DFT results

Bi2FeRuO6 [R3] / r2SCAN / net spin moment 0.49 Bohr magnetons per atom
InGa2P2Sb [P3m1], V_P^{×} center (next to 4 Ga), 24-atom supercell, elemental reference states / MACE-MPA-0 (machine-learned potential) / formation enthalpy 2.20 eV
ZrSnS2Se2 [P2/m], two-dimensional crystal, 1L nanosheet / optB86b-vdW (remark: doubtful) / WF 6.29 eV
Rb4MoSe4 [P-43m] / PBE / cell volume per atom 38.4 Å^3/atom
TiC [P63/mmc], (10-10) surface, 6.2 Å film / vdW-DF-cx (remark: doubtful: it includes the strain energy of another functional's geometry) / specific surface energy 2.22 J/m^2 [observed: TiC (Fm-3m): mean surface energy = 1.19 J/m² (face)]
fcc calcium metal [Fm-3m] / PBE / cell parameter a 5.527 angstrom / ρ 1.577 g/cm³ / mean nearest-neighbour distance 3.908 angstrom / minimum nearest-neighbour distance 3.908 angstrom [observed: a = 5.58 Å, density = 1.54 g/cm³ (cubic)]
HfSnS4 [Imma], (110) surface plane, 10.2 Å thick film / rev-vdW-DF2 (remark: doubtful: it includes the strain energy of another functional's geometry) / specific surface energy 0.52 J/m^2
ZrAlC2 [P4/mmm], (110) surface plane, 6.8 Å thick film / MACE-MPA-0 (machine-learned potential) / specific surface energy 1.30 J/m^2
In2Ga4P3As3 [P3m1], Sn_In center (next to 4 As), sublattice concentration 1/6 / LDA (remark: doubtful: it includes the strain energy of another functional's geometry) / energy of substitution 0.77 eV
HfZrTi2O8 [I-4m2], (100) surface plane, 3.4 Å thick film / r2SCAN / CBM depth below vacuum 3.66 eV
1T-titanium(IV) selenide, two-dimensional crystal, number of layers: 2 / PBE+D3(BJ) / electronic DOS in a window of about ±0.2 eV centered on the Fermi energy 0.282 states/eV per atom
Cd3SeTe2 [P6_3mc], V_Cd^{×} center (next to 4 Te), 36-atom supercell, elemental reference states / PW91 (remark: doubtful: it includes the strain energy of another functional's geometry) / formation enthalpy 2.63 eV
β-trisilicon tetranitride, (0001) surface plane, 5.9 Å thick film / PBEsol / ionisation energy 6.19 eV
TiTaRu2 [P4/mmm], (110) surface plane, 6.5 Å thick film / r²SCAN+rVV10 (remark: doubtful: it includes the strain energy of another functional's geometry) / specific surface energy 2.77 J/m^2
TiRhCoAl [P4mm] / PET-OMat-S (machine-learned potential) / Hill shear modulus 68.09 GPa / VRH Young's modulus 180.4 GPa / elastic stiffness constant C11 239.9 GPa / elastic stiffness constant C12 135.6 GPa / elastic stiffness constant C13 144.4 GPa / elastic stiffness constant C33 216.7 GPa
Hf2ZrTiTe8 [P2/m] / r²SCAN+rVV10 (remark: doubtful: it includes the strain energy of another functional's geometry) / energy relative to the composition-weighted average of Hf3TiTe8 and Zr3TiTe8 in their P2/m forms -0.458 meV per atom
chloromagnesite (magnesium dichloride) / WC / electron effective mass 0.37 m_0
Al6P5As [Pmm2] / PBE / cell parameter a 3.920 angstrom / lattice constant b 11.77 angstrom / c 5.536 angstrom / ρ 2.547 g/cm³ / mean nearest-neighbour distance 2.391 angstrom / As–neighbour distance averaged over the 4 closest atoms 2.456 angstrom
LiPd2Tl [I4/mmm] / PBE / electronic DOS in a window of about ±0.4 eV centered on the Fermi energy 0.281 states/eV per atom
CsBa [Pm-3m] / WC / electronic DOS in a window of about ±0.4 eV centered on the Fermi energy 1.695 states/eV per atom
Li2SrHfGe2 [P-62m] / PBE / cell parameter a 6.923 angstrom / c 8.872 angstrom
corundum-type indium sulphide, Cd_In center, sublattice concentration 1/12 / PW91 (remark: doubtful: it includes the strain energy of another functional's geometry) / energy of substitution 1.24 eV
ZrTaC2 [P4/mmm], neutral C vacancy (next to 4 Ta and 2 Zr), under -1.6% of biaxial strain in the (001) plane, 32-atom cell, from the pure elements / PBE / formation enthalpy 0.65 eV
Heusler NbRu2Al, (110) surface plane, 8.7 Å thick film / PBEsol (remark: doubtful: it includes the strain energy of another functional's geometry) / specific surface energy 2.82 J/m^2
akimotoite (magnesium metasilicate), (11-20) surface plane, 9.4 Å thick film / r2SCAN (remark: doubtful: it includes the strain energy of another functional's geometry) / specific surface energy 1.56 J/m^2
NiCuSb2 [P-3m1], (11-20) surface, 6.1 Å film / r2SCAN / WF 4.71 eV
CoCuAl2 [P4/mmm], (110) surface plane, 8.2 Å thick film / PBEsol / computed band-gap energy 0.00 eV
InAl2P3 [Imm2], (010) surface plane, 17.8 Å thick film / PBE / computed direct gap E_g,dir 1.657 eV
Zn2PI [R3m], sheet, 2 layers / r²SCAN+D3(BJ) (remark: doubtful) / CBM depth below vacuum 2.57 eV
Ti2CoAuGe2 [Pmn21] / MACE-MPA-0 (machine-learned potential) / Hill shear modulus 62.15 GPa / VRH Young's modulus 165.1 GPa / Voigt-Reuss-Hill Poisson ratio ν_VRH 0.328 / polycrystalline longitudinal sound velocity 5.213 km/s / v_t (polycrystal) 2.635 km/s / Θ_D (elastic) 353.8 K
gallium(II) selenide [P6_3/mmc], (10-10) surface plane, 9.9 Å thick film / MACE-MPA-0 (machine-learned potential) / specific surface energy 0.23 J/m^2
NaLiNb2O6 [R3] / PBE / formation enthalpy -2.57 eV/atom